First-principles data

BaCaAu2 (P4/mmm) by r²SCAN => density of states at the Fermi level with spin-orbit coupling 0.64 per eV per atom
CoMnS$_4$ (P2$_1$/c) by r²SCAN => electron spin polarisation at ε$_F$ 100 %
Hf$_{10}$Si$_7$ (P$\bar{3}$1m) by r²SCAN => calculated band-gap energy 0.00 eV
YPd$_{15}$In$_4$ (P4/mmm) by r²SCAN => lightness (L*) 84, CIELAB a* 1, color parameter b* 7, CIELAB chroma 7
AgSn$_2$Bi (R$\bar{3}$m) by r2SCAN+rVV10 => real dielectric function ε$_1$(633 nm) -30, imaginary permittivity ε″ at 633 nm 14
K$_4$AuHI$_2$ (P2/m) by r2SCAN+rVV10 => average partial charge on potassium by Bader partitioning 0.81 e, average partial charge on gold by Bader partitioning -0.81 e, average partial charge on hydrogen by Bader partitioning -0.80 e, average partial charge on iodine by Bader partitioning -0.82 e
Ni$_5$Pt$_2$Cu$_2$ (C2/m) by r²SCAN => formation energy per atom -0.04 eV/atom
K2ThRe2N6 (C2/m) by r²SCAN => absolute value of the nuclear quadrupole coupling constant of thorium 1648 MHz, highest pure quadrupole resonance frequency of thorium 454 MHz, EFG tensor eigenvalue V$_{zz}$ for Re 38.3 ×10²¹ V/m², η of the EFG at Re 0.09, absolute value of the nuclear quadrupole coupling constant of rhenium 1796 MHz, highest pure quadrupole resonance frequency of rhenium 538 MHz